Computed values

When antipolar orthorhombic (Pbca) Hf0.5Zr0.5O2 with Bi on 18.8% of the cation sites and compensating vacancies on 4.69% of the O sites (stress-free, one quasi-random Hf13Zr13Bi6O61 cell) is calculated with r2SCAN meta-GGA (remark: not checked against measurements), the min(apc, bpc, cpc) is 5.079 Å, the middle pseudocubic lattice parameter is 5.176 Å and the long-axis lattice parameter of the pseudocubic cell is 5.335 Å. When an Al atom (bonded to 3 C, and to O of the surface) of intact adsorbed AlEt3 on amorphous Al2O3 with a surface OH density of 7.2 nm⁻² (coverage 0.90 × 10¹⁴ cm⁻²) is calculated with HSE06 ΔSCF on r2SCAN+rVV10 geometries (remark: not checked against measurements; one small patch, and a learned potential made the glass; the surface is metastable, as it has a lower form), the XPS chemical shift of Al 2p3/2 relative to aluminum bonded to 3 C in gaseous triethylaluminum (TEA) is -2.07 eV. We ran HSE06 hybrid DFT on the P_Ge–As_Ge center in germanium (Ge) (charge-state-specific ground-state geometry) and found that its algebraically smallest eigenvalue of Pij, the elastic dipole tensor, in the 0 charge state (positive if the crystal expands) is -3.1 eV, its intermediate eigenvalue of the elastic dipole tensor in charge state 0 (positive for lattice expansion) is -3.1 eV and its largest principal value of the elastic dipole tensor in charge state 0 (positive for lattice expansion) is 6.8 eV. When the tetragonal (P42/nmc) phase of HfO2 doped with Ca on 6.25% of cation sites, with 3.12% of the O sites vacant for charge compensation (coherent with the (001) plane of the polar phase at -2% biaxial strain, in its own most stable orientation, one SQS supercell (Hf30Ca2O62)) is calculated with r2SCAN+rVV10 (remark: the tetragonal cell is distorted, and is tetragonal only on average), the V/N_cation is 32.52 Å^3 and the in-plane film stress, averaged over the two in-plane directions (tensile > 0) is -8.1 GPa.